Simulation summary

Formula	Case	Method	Remark	Result
amorphous In-Ga-Zn-O (In:Ga:Zn = 2:1:1)	Ga atom (with a share of the trapped electrons; neighbours O at 1.84, 1.89 and 1.95 Å; nearest metal Zn at 2.37 Å; 2.61 Å from the defect) at an O vacancy holding one H (charge -1; as H on metal; the missing O was bonded to 3 In and 1 Ga; nearest metals In at 1.8 Å, In at 2.4 Å, Ga at 2.6 Å, In at 3.5 Å and In at 3.6 Å)	r2SCAN	not checked against measurements; a learned potential made the glass; it may ionize in a larger cell; metals trap two of the electrons, and in HSE06 such forms are almost never as stable as charge +1; includes a lasting rearrangement of the glass; without the cell's charged background, about 0.2 eV higher per unit of positive charge; with the core hole its sign may differ	initial-state contribution to the Ga 1s binding energy shift from the average over Ga atoms in the defect-free film -0.57 eV; Ga 1s binding energy shift in the initial-state approximation, relative to the same atom without the defect -0.35 eV
otherwise H-covered 4H-SiC(0001) with bilayer steps	reaction BH3(g) → BH2* + H* (dissociative adsorption; BH2 goes to the C atom and H to the Si atom) at an atom of a step's edge and a top atom bonded to it (bare C and bare Si), 2.62 nm² cell	HSE06-D3(BJ)//r²SCAN+rVV10	not checked against measurements; the adsorbed state is at another site	adsorption energy before reaction, E(adsorbed) − E(separated) -1.22 eV
amorphous SiO₂ with 4.1 OH/nm²	reaction WF6 → WF5* + F* at a full inhibitor layer of bis(dimethylamino)dimethylsilane (bound by SiMe2(NMe2)2 + H* → SiC4H12N* + C2H7N; 2.1 per nm²), less one molecule per cell,, 10 Pa gas pressure, 1.45 nm² cell	transition-state theory on HSE06-D3(BJ)//r²SCAN+rVV10	not checked against measurements; a product has no bond to the surface, and might desorb; one patch of a glass that a learned potential made; the reference layer relaxed to a lower form; the slab has a lower form; with estimated vibrations	log10 of the net rate per site in s⁻¹ at 250 °C, ignoring competing reactions -14.7; log10 of the net rate per site in s⁻¹ at 400 °C, ignoring competing reactions -11.7; log10 of the net rate per site in s⁻¹ at 550 °C, ignoring competing reactions -9.7
Al₀.₇₅Sc₀.₂₅N:Lu (2.08 cat%), layered hexagonal structure with the layers fixed flat	stress-free, Al₃₅Sc₁₂LuN₄₈ SQS supercell, one configuration	r2SCAN	not checked against measurements	unit-cell dimension a 3.412 Å; lattice parameter c 4.269 Å